Calculated properties

1. TiZr2C2 in Immm, on the lattice of HfZr2C2: DFT (r2SCAN) elastic-constant Debye temperature T_D 540.3 K
2. HfWV2Si4 in Pmm2: DFT (r2SCAN) elastic-constant Debye temperature T_D 387.1 K
3. Mn₃Si (trimanganese silicide) in Pm3̄m: DFT (PBEsol) elastic-constant Debye temperature T_D 486.6 K
4. ZrCoGa₂ in Cmcm: DFT (PBEsol) elastic-constant Debye temperature T_D 413.3 K
5. MgLa₂ in I4/mmm: hybrid DFT (HSE06) elastic-constant Debye temperature T_D 190.7 K
6. LaPd4Al in Cmmm: DFT (PBEsol) elastic-constant Debye temperature T_D 296.6 K
7. Ca2Rh in Pnma: PET-OMat-S (machine-learned potential) elastic-constant Debye temperature T_D 234.2 K
8. BaGa in P-1: DFT (r2SCAN) elastic-constant Debye temperature T_D 170.8 K
9. Cs₂PdO₂ in Immm: BEEF-vdW elastic-constant Debye temperature T_D 208.3 K
10. RbGaAsH in P6₃mc: DFT (r2SCAN) elastic-constant Debye temperature T_D 284.3 K
11. Rh₆Zn₃Al₂Ga in Cmmm: DFT (PBEsol) elastic-constant Debye temperature T_D 450.8 K
12. Li₄TiS₄ in I4̄2m: WC elastic-constant Debye temperature T_D 311.8 K
13. LiNi₅ in Cmmm: MACE-MPA-0 (machine-learned potential) elastic-constant Debye temperature T_D 441.7 K
14. BiSF in P6₃mc, with the lattice vectors of BiSeF: rev-vdW-DF2 elastic-constant Debye temperature T_D 146.6 K
15. In₄B₂Sb₃As₃ in P4̄m2: DFT (PBEsol) elastic-constant Debye temperature T_D 232.1 K
16. MgNi₂Al in Fm3̄m: MACE-MPA-0 (machine-learned potential) elastic-constant Debye temperature T_D 456.6 K
17. Ir₃PtPd₃Al in C2/c: DFT (PBEsol) elastic-constant Debye temperature T_D 356.7 K
18. ScB₄As₅ in I4̄: GFN1-xTB (tight binding) elastic-constant Debye temperature T_D 335.5 K
19. HgGa₂O₂Se₂ in P1: DFT (r2SCAN) elastic-constant Debye temperature T_D 232.2 K
20. NbOF₂ in P4/mmm: DFT (r2SCAN) elastic-constant Debye temperature T_D 505.4 K
21. TaZnAl₂ in I4/mmm: DFT (r2SCAN) elastic-constant Debye temperature T_D 455.0 K
22. BaAuF5 in P-1: DFT (PBEsol) elastic-constant Debye temperature T_D 156.2 K
23. MgCd₄STe₄ in I4̄m2: DFT (r2SCAN) elastic-constant Debye temperature T_D 174.8 K
24. PdPt₅B₂ in Immm: DFT (PBEsol) elastic-constant Debye temperature T_D 274.6 K